Calculated properties

amorphous ternary oxide containing indium and gallium in a mole ratio of 2 to 1, O atom (bonded to 3 In; to 3 In and 1 Ga without the defect; 2.66 Å from the defect) at an O vacancy (charge +2; the missing O was bonded to 3 In and 1 Ga; nearest metals In at 2.4 Å, Ga at 2.5 Å, In at 2.5 Å, In at 2.6 Å and Ga at 3.3 Å) by r2SCAN (remark: such values missed their lab check; a learned potential made the glass; includes a lasting rearrangement of the glass) → quadrupole coupling C_Q of ¹⁷O 4.67 MHz, field-gradient asymmetry η 0.31
amorphous In-Ga-Zn oxide (In:Ga:Zn = 2:1:1), O atom (bonded to 1 In, 1 Ga and 2 Zn; 3.26 Å from the defect) at an O vacancy with one H 2.6 Å away (charge -1; as H on metal; the missing O was bonded to 2 In and 2 Zn; the metals nearest to the vacant site are Zn at 1.6 Å, In at 1.9 Å, In at 2.1 Å, Zn at 2.5 Å and Zn at 3.5 Å) by HSE06 on r²SCAN geometries (remark: such values missed their lab check; a learned potential made the glass; metals trap two of the electrons, and in HSE06 such forms are almost never as stable as charge +1) → quadrupole coupling C_Q of ¹⁷O -1.48 MHz
amorphous In-Zn oxide (In:Zn = 1:1), O atom (bonded to 3 In and 1 Zn; 2.63 Å from the defect) at an O vacancy holding two H (charge 0; as two H on metals; the missing O was bonded to 2 In and 2 Zn; nearest metals Zn at 2.0 Å, In at 2.1 Å, Zn at 2.5 Å, In at 2.7 Å and In at 3.4 Å) by HSE06 on r²SCAN geometries (remark: such values missed their lab check; a learned potential made the glass; the structure isn't a minimum in HSE06) → quadrupole coupling C_Q of ¹⁷O -1.49 MHz
amorphous Ga-Zn oxide (Ga:Zn = 5:1), O atom (bonded to 2 Ga and 1 Zn at 1.84 to 1.92 Å), defect-free, quenched sample 4 by r2SCAN (remark: such values missed their lab check; a learned potential made the glass) → quadrupole coupling C_Q of ¹⁷O 5.80 MHz, field-gradient asymmetry η 0.37